Computed values

[r²SCAN+rVV10 with HSE06 band edges] MgSiN2(010) contacted by Th(110) (remark: this method failed a lab check: a barrier's change between two metals on one substrate): n-type SBH = 2.49 eV, p-type SBH = 3.10 eV
[r²SCAN+rVV10 with HSE06 band edges] film of hexagonal CdS(10-10) on MgF2(110): band offset VBM(film) − VBM(substrate) = 4.24 eV, band offset CBM(film) − CBM(substrate) = -3.20 eV
[r²SCAN+rVV10] rhombohedral Al2O3(0001)/PtS2(0001) interface: work of separation = 0.483 J/m^2, closest atomic contact across the interface = 2.61 angstrom, interface dipole = 0.574 eV
[r²SCAN with HSE06 band edges] PtSi on Ga2AsSb(001) (remark: this method failed a lab check: a barrier's change between two contacts on one III–V crystal; this method failed a lab check: a barrier's change between two nitrides or other such compounds on Si or Ge): n-type SBH = 0.171 eV, p-type SBH = 0.240 eV
[r²SCAN+rVV10] vertical phosphorene/WSi2N4 heterostructure of monolayers: binding energy Eb = 19.3 meV/Å^2, d_interlayer = 3.45 angstrom, interface dipole = 0.161 eV
[r²SCAN] tetragonal AlZnCdNaS4 (space group I-4, #82): K0 = 57 GPa
[r²SCAN+rVV10] trigonal Hf6MgB8C3 (space group P-3m1, #164): net magnetization = 0.00 μB/atom
[HSE] orthorhombic ordered In0.5Al0.5N (space group Pna2_1, #33): calculated minimum direct band gap = 2.78 eV, calculated E_gap with SO coupling = 2.77 eV [expt.: In0.5Al0.5N (alloy, wurtzite, P63mc): optical gap = 2.56 eV (film, sputtered on sapphire, degenerate n-type 10^20-10^21 cm-3, Burstein-Moss shifted)]
[r²SCAN+rVV10] TaN(10-11) [P-6m2]/YGe(001) interface, coincidence cell 3: work of separation = 3.37 J/m^2, closest atomic contact across the interface = 2.71 angstrom, work function of the film minus that of the substrate = 1.12 eV
[r²SCAN] Ca2HfGeO6 (space group R3): formation energy = -3.00 eV atom⁻¹
[HSE06 with spin–orbit coupling] ZnSe/Hg0.375Zn0.625Se on GaAs(001): band offset CBM(second layer) − CBM(first layer) = -0.900 eV, band offset VBM(first layer) − VBM(second layer) = -0.326 eV, calculated band gap Eg of the first layer = 2.32 eV, calculated band gap Eg of the second layer = 1.09 eV
[r²SCAN+rVV10] cubic NbN(100)/TiC(100) interface: work of separation = 4.05 J/m^2, closest atomic contact across the interface = 2.18 angstrom, work function of the film minus that of the substrate = -1.27 eV
[HSE] trigonal NaSi2N3 (space group P3_1, #144): calculated minimum direct band gap = 5.59 eV
[r²SCAN+rVV10] Au(111)/TiO2(110) [P4_2/mnm] interface (remark: this method failed a lab check: work of separation): work of separation = 0.566 J/m^2
[r²SCAN+rVV10] Fm-3m NaF(100) on Ia-3 Sc2O3(100): work of separation = 1.04 J/m^2, closest atomic contact across the interface = 2.00 angstrom, interface dipole = -0.348 eV
[r²SCAN] D022 titanium trialuminide: mass density = 3.42 g/cc, decomposition energy ΔEd (compound minus competing phases) = 9 meV per atom, atomization energy per atom = 4.30 eV atom⁻¹, electronic density of states at the Fermi level N(EF) = 0.39 per eV per atom [expt.: density = 3.3 g/cm³]